Q: What does DFT-PBE give for InNaO (P4_222, No. 93)?
A: The D(E) averaged from about 0.4 eV below to about 0.4 eV above EF is 0.290 states/eV per atom.

Task: estimate the DFT (LDA) result for Zr2TiN3 (C2/m, No. 12).
Answer: D(E) averaged from about 0.4 eV below to about 0.4 eV above EF 0.347 states/eV per atom

Task: estimate the DFT-PBEsol result for Ti2NbVSi8 (C222, No. 21) (+6.75% shear strain between [010] and [100]).
Answer: D(E) averaged from about 0.4 eV below to about 0.4 eV above EF 0.322 states/eV per atom, elastic strain energy 18.40 meV/atom and tangential stress 6.411 GPa

Q: What does DFT (LDA) give for WMo2VS8 (Imm2, No. 44) (-3.6% biaxial strain in the (010) plane)?
A: The D(E) averaged from about 0.4 eV below to about 0.4 eV above EF is 0.291 states/eV per atom, the elastic strain energy is 42.59 meV/atom and the direction-averaged in-plane stress σip (positive for tension) is -12.10 GPa.

Q: What does DFT-r2SCAN give for TiNb4VN6 (Pmm2) (at 8 GPa)?
A: The D(E) averaged from about 0.4 eV below to about 0.4 eV above EF is 0.494 states/eV per atom.

Task: estimate the DFT (LDA) result for Fe3CoNi8 (P2/m, No. 10) (+3% biaxial strain in the (010) plane).
Answer: D(E) averaged from about 0.4 eV below to about 0.4 eV above EF 0.898 states/eV per atom, spin polarization around the Fermi energy -48.81 %, max. atomic spin moment ms 2.731 μB, elastic strain energy 15.44 meV/atom and direction-averaged in-plane stress σip (positive for tension) 7.447 GPa

Task: estimate the DFT-r2SCAN result for Au9InSn2 (P2, No. 3).
Answer: D(E) averaged from about 0.4 eV below to about 0.4 eV above EF 0.282 states/eV per atom

Q: What does DFT-PBEsol give for TiTaNb5N7 (I4mm, No. 107) (+2.4% shear strain between [001] and [100])?
A: The D(E) averaged from about 0.4 eV below to about 0.4 eV above EF is 0.446 states/eV per atom.